DFT results

Within HSE06 + SOC, half-Heusler ThRhSb is found to have a ni at 600 K of 1.2e+15 per cm³ and a ni at 900 K of 1.3e+17 per cm³. Within r2SCAN + SOC, NaMgAs (P4/nmm) is found to have a ni at 900 K of 1.9e+15 per cm³. Within r2SCAN + SOC, ZrGeTe4 (Cmc2_1) (remark: The undoped crystal's own electrons and holes change the coefficient by 10 μV/K or more up to 10¹⁹ per cm³ at 600 K and up to 10¹⁹ at 900 K, and the second set's often at heavier doping and lower temperature too. Those values, of which some even have their sign reversed, hang on the gap, and on giving electrons and holes the same relaxation time. r2SCAN usually makes a gap too narrow. HSE06 gives these bands a gap of 0.62 eV) is found to have a ni at 300 K of 6.4e+15 per cm³, a ni at 600 K of 1e+18 per cm³ and a ni at 900 K of 8.5e+18 per cm³. intermetallic CaIn2 (P6_3/mmc) was studied in r2SCAN + SOC (remark: The undoped crystal's own electrons and holes change the coefficient by 10 μV/K or more up to 10²⁰ per cm³ at 300 K, up to 10²¹ at 600 K and up to 10²¹ at 900 K, and the second set's often at heavier doping and lower temperature too. Those values, of which some even have their sign reversed, hang on the overlap, and on giving electrons and holes the same relaxation time. r2SCAN can close a real gap. HSE06 gives these bands no gap), where its ni at 300 K equals 3.9e+20 per cm³, its ni at 600 K equals 4.2e+20 per cm³ and its ni at 900 K equals 4.6e+20 per cm³. Within HSE06 + SOC, CaBe2P2 (P-3m1) is found to have a ni at 900 K of 2.7e+16 per cm³. Within r2SCAN + SOC, IrSF (P3m1) (remark: The undoped crystal's own electrons and holes change the coefficient by 10 μV/K or more up to 10¹⁸ per cm³ at 900 K, and the second set's often at heavier doping and lower temperature too. Those values hang on the gap, and on giving electrons and holes the same relaxation time. r2SCAN usually makes a gap too narrow. HSE06 gives these bands a gap of 1.90 eV) is found to have a ni at 600 K of 4.1e+15 per cm³ and a ni at 900 K of 3.4e+17 per cm³. Zr2NiAs2 (zirconium nickel arsenide) (P6_3/mmc) was studied in HSE06 + SOC, where its ni at 300 K equals 5.9e+20 per cm³, its ni at 600 K equals 6.4e+20 per cm³ and its ni at 900 K equals 7.3e+20 per cm³. BiCuSCl2 (Cmcm) was studied in r2SCAN + SOC (remark: The undoped crystal's own electrons and holes change the coefficient by 10 μV/K or more up to 10¹⁹ per cm³ at 600 K and up to 10²⁰ at 900 K, and the second set's often at heavier doping and lower temperature too. Those values, of which some even have their sign reversed, hang on the gap, and on giving electrons and holes the same relaxation time. r2SCAN usually makes a gap too narrow. HSE06 gives these bands a gap of 1.26 eV), where its ni at 300 K equals 1.3e+16 per cm³, its ni at 600 K equals 3.6e+18 per cm³ and its ni at 900 K equals 2.9e+19 per cm³. PrZn3P3 (praseodymium zinc phosphide) (P6_3/mmc) was studied in r2SCAN + SOC (remark: The undoped crystal's own electrons and holes change the coefficient by 10 μV/K or more up to 10¹⁹ per cm³ at 300 K, up to 10²⁰ at 600 K and up to 10²⁰ at 900 K, and the second set's often at heavier doping and lower temperature too. Those values, of which some even have their sign reversed, hang on the gap, and on giving electrons and holes the same relaxation time. r2SCAN usually makes a gap too narrow. In the DFT code and without spin-orbit coupling, HSE06 gives these bands a gap of 0.46 eV), where its ni at 300 K equals 1.4e+18 per cm³, its ni at 600 K equals 1.6e+19 per cm³ and its ni at 900 K equals 4.7e+19 per cm³. intermetallic ScAgSn (P-62m) was studied in r2SCAN + SOC (remark: The undoped crystal's own electrons and holes change the coefficient by 10 μV/K or more up to 10²¹ per cm³ at 300 K, up to 10²¹ at 600 K and up to 10²¹ at 900 K, and the second set's often at heavier doping and lower temperature too. Those values, of which some even have their sign reversed, hang on the overlap, and on giving electrons and holes the same relaxation time. r2SCAN can close a real gap. HSE06 gives these bands no gap), where its ni at 300 K equals 4.7e+20 per cm³, its ni at 600 K equals 5.4e+20 per cm³ and its ni at 900 K equals 6.6e+20 per cm³. Pt9Cu3B5 (P-62m) was studied in HSE06 + SOC, where its ni at 300 K equals 3.9e+21 per cm³, its ni at 600 K equals 3.9e+21 per cm³ and its ni at 900 K equals 4e+21 per cm³. zirconium nickel tin half-Heusler was studied in HSE06 + SOC, where its ni at 300 K equals 7.4e+14 per cm³, its ni at 600 K equals 5.8e+17 per cm³ and its ni at 900 K equals 6.9e+18 per cm³. Within HSE06 + SOC, BaSn2S3 (barium tin sulfide) (P2_1/m) is found to have a ni at 900 K of 1.1e+15 per cm³. HgGeS (P3m1) was studied in r2SCAN + SOC (remark: The undoped crystal's own electrons and holes change the coefficient by 10 μV/K or more up to 10¹⁸ per cm³ at 600 K and up to 10¹⁹ at 900 K, and the second set's often at heavier doping and lower temperature too. Those values hang on the gap, and on giving electrons and holes the same relaxation time. r2SCAN usually makes a gap too narrow. HSE06 gives these bands a gap of 0.94 eV), where its ni at 600 K equals 6.4e+16 per cm³ and its ni at 900 K equals 1.3e+18 per cm³. Within r2SCAN + SOC, PbFCl-type lead fluoroiodide is found to have a ni at 900 K of 1e+15 per cm³. Within r2SCAN + SOC, Ba3Si4 (barium silicide) (P4_2/mnm) (remark: The undoped crystal's own electrons and holes change the coefficient by 10 μV/K or more up to 10¹⁹ per cm³ at 300 K, up to 10²⁰ at 600 K and up to 10²¹ at 900 K, and the second set's often at heavier doping and lower temperature too. Those values, of which some even have their sign reversed, hang on the gap, and on giving electrons and holes the same relaxation time. r2SCAN usually makes a gap too narrow. HSE06 gives these bands a gap of 0.33 eV) is found to have a ni at 300 K of 5.6e+18 per cm³, a ni at 600 K of 4.3e+19 per cm³ and a ni at 900 K of 1.2e+20 per cm³. Within r2SCAN + SOC, BaYAgSe3 (barium yttrium silver selenide) (Cmcm) is found to have a ni at 900 K of 4.3e+15 per cm³. HfCuGe (hafnium copper germanide) (I4/mmm) was studied in r2SCAN + SOC (remark: The undoped crystal's own electrons and holes change the coefficient by 10 μV/K or more up to 10²¹ per cm³ at 300 K, up to 10²¹ at 600 K and up to 10²¹ at 900 K, and the second set's often at heavier doping and lower temperature too. Those values hang on the overlap, and on giving electrons and holes the same relaxation time. HSE06 gives these bands no gap), where its ni at 300 K equals 5e+21 per cm³, its ni at 600 K equals 5.1e+21 per cm³ and its ni at 900 K equals 5.1e+21 per cm³. ZnSnAsP (R3m) was studied in HSE06 + SOC, where its ni at 300 K equals 3.6e+13 per cm³, its ni at 600 K equals 3.6e+16 per cm³ and its ni at 900 K equals 6e+17 per cm³. Within HSE06 + SOC, Cu2CdGeTe2S2 (C2) is found to have a ni at 600 K of 1.1e+15 per cm³ and a ni at 900 K of 6.9e+16 per cm³. Ba2HfSe2S2 (I4/mmm) was studied in HSE06 + SOC, where its ni at 600 K equals 2.7e+14 per cm³ and its ni at 900 K equals 3.7e+16 per cm³. Within r2SCAN + SOC, La3BO3N2 (Pnma) is found to have a ni at 900 K of 1.2e+16 per cm³. Within r2SCAN + SOC, ordered W0.75Mo0.25Te1.5Se0.5 (P3m1) (remark: The undoped crystal's own electrons and holes change the coefficient by 10 μV/K or more up to 10¹⁹ per cm³ at 300 K, up to 10¹⁹ at 600 K and up to 10²⁰ at 900 K, and the second set's often at heavier doping and lower temperature too. Those values, of which some even have their sign reversed, hang on the gap, and on giving electrons and holes the same relaxation time. r2SCAN usually makes a gap too narrow. HSE06 gives these bands a gap of 0.30 eV) is found to have a ni at 300 K of 1.1e+18 per cm³, a ni at 600 K of 1.1e+19 per cm³ and a ni at 900 K of 3e+19 per cm³. Within r2SCAN + SOC, platinum(IV) sulfide (R-3m) (remark: The undoped crystal's own electrons and holes change the coefficient by 10 μV/K or more up to 10¹⁸ per cm³ at 900 K, and the second set's often at heavier doping and lower temperature too. Those values hang on the gap, and on giving electrons and holes the same relaxation time. r2SCAN usually makes a gap too narrow. HSE06 gives these bands a gap of 1.77 eV) is found to have a ni at 600 K of 4.3e+15 per cm³ and a ni at 900 K of 3.9e+17 per cm³. MoTe2 (P-6m2) was studied in r2SCAN + SOC (remark: The undoped crystal's own electrons and holes change the coefficient by 10 μV/K or more up to 10¹⁹ per cm³ at 900 K, and the second set's often at heavier doping and lower temperature too. Those values hang on the gap, and on giving electrons and holes the same relaxation time. r2SCAN usually makes a gap too narrow. HSE06 gives these bands a gap of 1.17 eV), where its ni at 600 K equals 3.6e+16 per cm³ and its ni at 900 K equals 1.5e+18 per cm³. niobium oxide triiodide (C2) was studied in HSE06 + SOC, where its ni at 900 K equals 7.7e+16 per cm³. ordered In0.25Ga0.75N (P3m1) was studied in r2SCAN + SOC (remark: The undoped crystal's own electrons and holes change the coefficient by 10 μV/K or more up to 10¹⁸ per cm³ at 900 K, and the second set's often at heavier doping and lower temperature too. Those values hang on the gap, and on giving electrons and holes the same relaxation time. r2SCAN usually makes a gap too narrow. HSE06 gives these bands a gap of 1.85 eV), where its ni at 600 K equals 1.2e+15 per cm³ and its ni at 900 K equals 6.7e+16 per cm³. Within r2SCAN + SOC, orthorhombic TiNiSi (Pnma) (remark: The undoped crystal's own electrons and holes change the coefficient by 10 μV/K or more up to 10²¹ per cm³ at 300 K, up to 10²¹ at 600 K and up to 10²¹ at 900 K, and the second set's often at heavier doping and lower temperature too. Those values, of which some even have their sign reversed, hang on the overlap, and on giving electrons and holes the same relaxation time. HSE06 gives these bands no gap) is found to have a ni at 300 K of 2.2e+20 per cm³, a ni at 600 K of 4.4e+20 per cm³ and a ni at 900 K of 8.9e+20 per cm³. Within r2SCAN + SOC, CaZn2Sb2 (calcium zinc antimonide) (P-3m1) (remark: The undoped crystal's own electrons and holes change the coefficient by 10 μV/K or more up to 10¹⁹ per cm³ at 300 K, up to 10¹⁹ at 600 K and up to 10²⁰ at 900 K, and the second set's often at heavier doping and lower temperature too. Those values, of which some even have their sign reversed, hang on the overlap, and on giving electrons and holes the same relaxation time. r2SCAN can close a real gap. HSE06 gives these bands a gap of 0.27 eV) is found to have a ni at 300 K of 4.8e+18 per cm³, a ni at 600 K of 1.5e+19 per cm³ and a ni at 900 K of 3.3e+19 per cm³. Within r2SCAN + SOC, AsTeSe3 (P2_1/m) (remark: The undoped crystal's own electrons and holes change the coefficient by 10 μV/K or more up to 10²¹ per cm³ at 300 K, up to 10²¹ at 600 K and up to 10²¹ at 900 K, and the second set's often at heavier doping and lower temperature too. Those values, of which some even have their sign reversed, hang on the overlap, and on giving electrons and holes the same relaxation time. r2SCAN can close a real gap. HSE06 gives these bands no gap) is found to have a ni at 300 K of 1.3e+21 per cm³, a ni at 600 K of 1.3e+21 per cm³ and a ni at 900 K of 1.4e+21 per cm³. Within r2SCAN + SOC, wurtzite zinc telluride (P6_3mc) is found to have a ni at 900 K of 8.3e+14 per cm³. Within HSE06 + SOC, ordered AlAs0.5P0.5 (P-4m2) is found to have a ni at 900 K of 4.6e+14 per cm³.